Computed values

With r2SCAN+rVV10, we obtain for C9H17NO6 (P21, no. 4) a mean Bader effective charge QB of C of 0.56 e, a mean Bader effective charge QB of H of 0.21 e, a mean Bader effective charge QB of O of -1.24 e and a mean Bader effective charge QB of N of -1.10 e.